Computed values

amorphous SiO2 with 4.1 Si-CH3 per nm², C atom (bonded to 3 H and C; one of 3 alike) of intact adsorbed AlEt3, coverage 0.69 per nm² by r²SCAN on r²SCAN+rVV10 geometries (remark: one small patch, and a learned potential made the glass; at best metastable, as a reacted form is lower) -> ground-state q_Bader(C) -0.01 e, q_Bader(C) with the core hole (hole charge included) -1.11 e, ΔN_Bader of the adsorbate (core-hole state minus ground state, overestimates charge transfer) 0.05, difference between the highest and lowest initial-state C 1s shifts of like atoms 0.07 eV